DFT results

compound, system, theory, remark, result
OH-terminated amorphous SiO2 (4.1 OH nm⁻²), "reaction O-[C6H15Si]* + HfCl4 → O-HfCl3* + [C6H15Si]Cl at a full inhibitor layer of butyl(dimethylamino)dimethylsilane (bound by SiMe2(nBu)(NMe2) + H* → SiC6H15* + C2H7N; 2.1 per nm²), less one molecule per cell,, A = 1.45 nm² per cell", ωB97M-V//r2SCAN+rVV10, not checked against measurements; one patch of a glass that a learned potential made; the slab has a lower form, "apparent activation energy relative to the separated reactants 0.43 eV; activation barrier relative to the adsorbed state 1.45 eV; reaction energy from the separated reactants to the adsorbed products -0.68 eV; ΔE, separated reactants → separated products -0.07 eV"
pristine Ru(0001), "reaction Hf(NMe2)4 → C8H23HfN4* + H* (by C-H scission; Hf(NMe2)4 = tetrakis(dimethylamido)hafnium) at a full inhibitor layer of C6H6 (bound by C6H6 → C6H6*; 2.5 per nm²), A = 1.57 nm² per cell", rev-vdW-DF2//r2SCAN+rVV10, "not checked against measurements; includes a rearrangement of the surface; the inhibitors move aside, over an unknown barrier", "apparent activation energy relative to the separated reactants 1.07 eV; activation barrier relative to the adsorbed state 1.77 eV; shift of the transition-state energy by the inhibitor, inhibited less uninhibited surface, each at its best site 3.91 eV; reaction energy from the separated reactants to the adsorbed products 0.18 eV"
amorphous Si3N4 with 4.3×10¹⁴ cm⁻² NH2 and 4.3×10¹⁴ cm⁻² NH, "reaction [C2H3O2]* + Ti(NMe2)4 → NMe2* + [C2H3O2]Ti(NMe2)3 (Ti(NMe2)4 = tetrakis(dimethylamido)titanium) at a full inhibitor layer of acetic acid (bound by AcOH + NH2* → C2H3O2* + NH3; 4.3 per nm²), less one molecule per cell,, A = 1.16 nm² per cell", rev-vdW-DF2//r2SCAN+rVV10, not checked against measurements; its edge-sharing tetrahedra may be unusually reactive; one patch of a glass that a learned potential made; the slab has a lower form, "apparent activation energy relative to the separated reactants 2.19 eV; activation barrier relative to the adsorbed state 2.89 eV; reaction energy from the separated reactants to the adsorbed products -1.10 eV; ΔE, separated reactants → separated products -0.72 eV"
pristine W(110), "reaction AlEt3 → AlEt2* + Et* (AlEt3 = triethylaluminium) at a full inhibitor layer of (dimethylamino)trimethylsilane (bound by SiMe3(NMe2) → SiC5H14N* + ½ H2; 2.0 per nm²), less one molecule per cell,, A = 1.48 nm² per cell", rev-vdW-DF2//r2SCAN+rVV10, not checked against measurements, "apparent activation energy relative to the separated reactants -2.01 eV; activation barrier relative to the adsorbed state 0.24 eV; shift of the transition-state energy by the inhibitor, inhibited less uninhibited surface, each at its best site 0.25 eV; reaction energy from the separated reactants to the adsorbed products -2.18 eV"